Simulation summary

Compound, Space group, Case, Method, Remark, Defect formation energy [eV]
monoclinic calcium manganese tantalum oxide (Ca2MnTaO6), "P21/m, no. 11", "neutral V_Ta, 40-atom host supercell, chemical potentials taken from the elemental phases", HSE, doubtful: it includes the strain energy of another functional's geometry, 14.28